r2SCAN+D4 gives Ge2Si5H2 (Aem2) a rigidity modulus of 14 GPa and a Young's modulus (Y) of 36 GPa.

r2SCAN+rVV10 predicts that GaAsO3 (C2/c) has a rigidity modulus of 41 GPa and a Young's modulus (Y) of 101 GPa.

r2SCAN predicts that FeNiAs₄ (P2/m, No. 10) has a rigidity modulus of 85 GPa and a Young's modulus (Y) of 209 GPa.

r2SCAN gives Ca7Y8Mn8GeNb8O48 (P1) a rigidity modulus of 64 GPa and a Young's modulus (Y) of 169 GPa.

r2SCAN+rVV10 predicts that Y₂GaS (Cmcm, No. 63) has a rigidity modulus of 56 GPa and a Young's modulus (Y) of 137 GPa.

r2SCAN predicts that AlIr₂O₆ (Cmmm, No. 65) has a rigidity modulus of 119 GPa and a Young's modulus (Y) of 311 GPa.

LDA gives LiSi₂N₃ (Cmc2₁, No. 36) a rigidity modulus of 124 GPa and a Young's modulus (Y) of 298 GPa.

r2SCAN gives Pd₂PtAl₆ (P-3m1, No. 164) a rigidity modulus of 39 GPa and a Young's modulus (Y) of 105 GPa.

r2SCAN gives Ta₃Co₃GaSiAs (C222, No. 21) a rigidity modulus of 115 GPa and a Young's modulus (Y) of 290 GPa.

r2SCAN gives Al₈SnO₁₄ (C2/m, No. 12) a rigidity modulus of 84 GPa and a Young's modulus (Y) of 208 GPa.

r2SCAN gives MgHfZrCN₂ (P3m1, No. 156) a rigidity modulus of 148 GPa and a Young's modulus (Y) of 358 GPa.

r2SCAN predicts that SrLa₂Y₉Zn₂S₁₀ (P4/nmm, No. 129) has a rigidity modulus of 48 GPa and a Young's modulus (Y) of 121 GPa.

r2SCAN+rVV10 predicts that RbLa₂PS₂ (P-3m1, No. 164) has a rigidity modulus of 29 GPa and a Young's modulus (Y) of 74 GPa.

r2SCAN gives Y₁₉Ir₄In₁₇ (P4/m, No. 83) a rigidity modulus of 32 GPa and a Young's modulus (Y) of 83 GPa.

r2SCAN gives MnFe₂Ge₃ (Cmmm, No. 65) a rigidity modulus of 73 GPa and a Young's modulus (Y) of 178 GPa.

r2SCAN predicts that Tm₃Pd₃Ga₈ (Immm, No. 71) has a rigidity modulus of 62 GPa and a Young's modulus (Y) of 155 GPa.